Compound  Space group  Method  Result
orthorhombic CsKAs₂P  Fmmm  HSE06 hybrid DFT  computed least direct gap 1.02 eV; computed band gap with spin-orbit coupling 0.93 eV
alpha-Np  -  r2SCAN meta-GGA  mean interband ε2 from 800 to 2500 nm 78
Sr2MgAg7  P-4m2  r2SCAN meta-GGA  daylight through a 10 nm film 44 %; width of hyperbolic range 0.00 eV; mean interband ε2 from 800 to 2500 nm 35
monoclinic Ba₆Te₃SeI₂  C2/m  r²SCAN+rVV10  field gradient Vzz (Se) -1.68 ×10²¹ V/m²; field gradient's asymmetry (Se) 0.23; field gradient Vzz (I) -3.46 ×10²¹ V/m²; field gradient's asymmetry (I) 0.01; quadrupole coupling size (I) 57.5 MHz; highest NQR line (I) 17.3 MHz
rhombohedral magnesium hafnium nitride (MgHfN₂)  R3̄m  GW (G₀W₀@r²SCAN)  computed least direct gap 3.60 eV; quasiparticle weight at valence top 0.77; quasiparticle weight at conduction bottom 0.81; computed band gap with spin-orbit coupling 2.33 eV; computed least direct gap with spin-orbit coupling 3.52 eV
tetragonal lutetium tungsten oxide (LuWO₄)  I4₁/a  r²SCAN+U  field gradient Vzz (Lu) 4.39 ×10²¹ V/m²; field gradient's asymmetry (Lu) 0.02; quadrupole coupling size (Lu) 370 MHz; highest NQR line (Lu) 79.3 MHz; field gradient Vzz (W) 1.52 ×10²¹ V/m²; field gradient's asymmetry (W) 0.27
tetragonal intermetallic ZrIr₃Al₂  P4/mmm  r2SCAN meta-GGA  mean interband ε2 from 800 to 2500 nm 10
orthorhombic cesium neptunium fluoride (CsNp₂F₇)  Amm2  r²SCAN+U  energy above hull 79 meV/atom; density 5.89 g/cm³